Calculated properties

According to r2SCAN on HSE06 geometries, Ti replacing Al neighboring Ca replacing Al (Ti_Al–Ca_Al) in 2H-aluminium nitride (charge -1, spin 1/2, about Cs symmetry, nucleus: Al with 4 N at 1.86 to 1.90 Å, 3.15 Å from the atom with the most spin, mean of 2 alike) (remark: the isotropic part lacks core polarization) has an isotropic ²⁷Al hyperfine coupling a of 16.2 MHz and an axial ²⁷Al hyperfine coupling b (A∥ = a + 2b) of 1.08 MHz. According to PBEsol on HSE06 geometries, F replacing O neighboring C replacing O (F_O–C_O) in α-aluminum(III) oxide (charge 0, spin 1/2, about C1 symmetry, nucleus: Al with 5 O at 1.88 to 2.06 Å and 1 C at 1.90 Å, 1.9 Å from the atom with the most spin) (remark: the isotropic part lacks core polarization) has an isotropic ²⁷Al hyperfine coupling a of 8.45 MHz and an axial ²⁷Al hyperfine coupling b (A∥ = a + 2b) of 4.40 MHz.